DFT results

BGaIn2P3Sb [#38] was studied in PET-OMat-S (machine-learned potential), where its volume equals 22.9 Å³/atom.
AlMo2Ru [#71] was studied in MS0, where its energy of formation equals -0.33 eV/atom.